NF₃/aminated m-HfO₂(001) (3.8 μ-NH₂ and 3.8 μ-OH per nm²), molecular adsorption, coverage 0.95 nm⁻² / ωB97M-V//r2SCAN+rVV10 (remark: not checked against measurements; the surface is metastable, as it has a lower form; at best metastable, as a reacted form is lower in r2SCAN+rVV10) / E_ads (negative for stable adsorption): -0.37 eV
NF₃ on GaN(0001) with the top Ga atoms 75% OH- and 25% H₂O-covered, molecular adsorption, coverage 0.95 nm⁻² / HSE06-D3//r2SCAN+rVV10 (remark: not checked against measurements; the slab has an unscreened polarization field; the surface is metastable, as it has a lower form; at best metastable, as a reacted form is lower in r2SCAN+rVV10) / E_ads (negative for stable adsorption): -0.16 eV
CH3CH2I adsorbed on Ir(111) precovered with 11.6 F per nm², 1.03 nm² cell / optB88-vdW//rev-vdW-DF2 (remark: the same calculation in rev-vdW-DF2 missed its lab check on clean surfaces) / adsorption energy (negative values indicate binding): -2.46 eV / change in adsorption energy relative to the clean surface (positive = weaker binding): -1.33 eV
Rh(100) with adsorbed SiH₂Cl₂ / rev-vdW-DF2 (remark: this method missed its lab check; some starts fell apart, so it may be short-lived) / adsorption energy (negative values indicate binding): -0.65 eV / E_form (ref. HCl(g), SiH₄(g), H₂(g)): -2.24 eV
atomic F adsorbed on Al-terminated RuAl(100) precovered with 14.9 F per nm², slab cell with a surface area of 1.07 nm² / r2SCAN+rVV10//rev-vdW-DF2 (remark: the same calculation in rev-vdW-DF2 missed its lab check on clean surfaces; the surface itself rearranges; the layer rearranges into a higher form than its reference, and a lower one may exist) / adsorption energy (negative values indicate binding): -4.74 eV / change in adsorption energy relative to the clean surface (positive = weaker binding): 0.98 eV
Ru(CH2CHCH2)2(cod) adsorbed on Ru(0001) precovered with 7.5 NH per nm², 1.59 nm² cell, cod: 1,5-cyclooctadiene / r2SCAN+rVV10//rev-vdW-DF2 (remark: the same calculation in rev-vdW-DF2 missed its lab check on clean surfaces; the layer has a lower arrangement that the search missed) / adsorption energy (negative values indicate binding): -1.08 eV
MeOH adsorbed on bare GaP(110), coverage 0.80 per nm², intact / ωB97M-V//r2SCAN+rVV10 (remark: the same calculation in r2SCAN+rVV10 missed its lab check) / E_ads (negative for stable adsorption): -1.12 eV
SiMe3Cl adsorbed on amorphous Ta2O5 with 4.7 OH per nm², molecular adsorption, coverage 0.79 nm⁻² / ωB97M-V//r2SCAN+rVV10 (remark: not checked against measurements; one small patch, and a learned potential made the glass; the surface is metastable, as it has a lower form; at best metastable, as a reacted form is lower in r2SCAN+rVV10) / E_ads (negative for stable adsorption): -0.85 eV
AlI₃ adsorbate on Al-terminated Al₃Ti(110) bearing 6.4 I atoms nm⁻², slab cell with a surface area of 1.4 nm² / r2SCAN+rVV10//rev-vdW-DF2 (remark: the same calculation in rev-vdW-DF2 missed its lab check on clean surfaces; the layer rearranges into a higher form than its reference, and a lower one may exist; an adsorbed state may be short-lived; it may split as it lands; the layer has a lower arrangement that the search missed) / adsorption energy (negative values indicate binding): 0.78 eV / change in adsorption energy relative to the clean surface (positive = weaker binding): 3.25 eV
Ta(NtBu)(NEt2)3 adsorbed on fluorinated bixbyite Y2O3(111), with 3.1 bridging F per nm², molecular adsorption, coverage 0.52 nm⁻² / RPBE-D3//r2SCAN+rVV10 (remark: not checked against measurements; a bond of the surface opens) / E_ads (negative for stable adsorption): -1.49 eV
H₂O on N(CH₃)₂/Mo(110) at a precoverage of 4.5 N(CH₃)₂/nm², slab cell with a surface area of 1.12 nm² / rev-vdW-DF2 (remark: this method missed its lab check on clean surfaces) / adsorption energy (negative values indicate binding): -0.25 eV
CH₃ adsorbed on (110)-oriented, Al/Co-terminated CoAl after prior adsorption of 6.6 CO per nm², slab cell with a surface area of 0.91 nm² / optB88-vdW//rev-vdW-DF2 (remark: the same calculation in rev-vdW-DF2 missed its lab check on clean surfaces) / adsorption energy (negative values indicate binding): -1.87 eV / change in adsorption energy relative to the clean surface (positive = weaker binding): 0.30 eV
InMe3 adsorbed on bare Ge(111), with adatoms and rest atoms (2×2), coverage 0.60 per nm², intact / RPBE-D3//r2SCAN+rVV10 (remark: the same calculation in r2SCAN+rVV10 missed its lab check; at best metastable, as a reacted form is lower in r2SCAN+rVV10) / E_ads (negative for stable adsorption): -0.68 eV
MoBr4 adsorbed on Si-terminated Mo3Si(110) precovered with 14.8 H per nm², 1.35 nm² cell / rev-vdW-DF2 (remark: this method missed its lab check on clean surfaces; the layer rearranges into a higher form than its reference, and a lower one may exist; an adsorbed state may be short-lived) / adsorption energy (negative values indicate binding): -3.07 eV
GaMe3 adsorbed on fluorinated monoclinic ZrO2(001), with 7.5 bridging F per nm², coverage 0.93 per nm², intact / HSE06-D3//r2SCAN+rVV10 (remark: not checked against measurements) / E_ads (negative for stable adsorption): -1.13 eV
CF/Si(100)-(2×1) with OH and H on opposite ends of each dimer and every OH on the same side of the row, molecular adsorption, coverage 0.85 nm⁻² / RPBE-D3//r2SCAN+rVV10 (remark: not checked against measurements; the surface is metastable, as it has a lower form; at best metastable, as a reacted form is lower in r2SCAN+rVV10) / E_ads (negative for stable adsorption): -1.01 eV